Computed values

Pb3ZnSTe3 in Amm2 was studied in PET-OMAD-S (machine-learned potential), where its K_0 equals 34 GPa.
tetragonal scandium zirconium titanium antimonide ScZrTi₂Sb₂ in I4mm, no. 107 was studied in DFT-HSE06, where its K_0 equals 114 GPa.
Within DFT-HSE06, cubic tin silicide Sn₃Si₅ in P4̄3m, no. 215 is found to have a K_0 of 72 GPa.
monoclinic gallium niobate (GaNbO₄) in P2/c, no. 13 was studied in SevenNet-l3i5 (machine-learned potential), where its K_0 equals 185 GPa.
Within MACE-MPA-0 (machine-learned potential), tetragonal potassium beryllium antimonide KBe₄Sb₃ in P4/mmm, no. 123 is found to have a K_0 of 41 GPa.
rhombohedral In₄AlAs₄Sb in R3m, no. 160 was studied in DFT-PBEsol, where its K_0 equals 55 GPa.
Within DFT-PBEsol, rhombohedral Mg₄S₃Te in R3m, no. 160 is found to have a K_0 of 50 GPa.
orthorhombic strontium iridium platinum germanide Sr₂IrPtGe₆ in Amm2, no. 38 was studied in PET-MAD-S 1.6 (machine-learned potential), where its K_0 equals 81 GPa.
orthorhombic V-Pt compound V₅Pt in Cmmm, no. 65 was studied in DFT-r2SCAN, where its K_0 equals 219 GPa.
MgYPdCu in F-43m was studied in DFT-r2SCAN, where its K_0 equals 84 GPa.
Within DFT-PBEsol, tetragonal sodium aluminum vanadium oxide NaAlVO₄ in I4̄, no. 82 is found to have a K_0 of 43 GPa.
Within DFT (LDA), monoclinic lead cadmium selenide Pb₃CdSe₄ in C2/m, no. 12 is found to have a K_0 of 62 GPa.